{"compound": "NbO₆SnTa(010)", "space_group": "Cm", "system": "t_film = 5.8 Å", "method": "r²SCAN", "electron affinity [eV]": 4.03}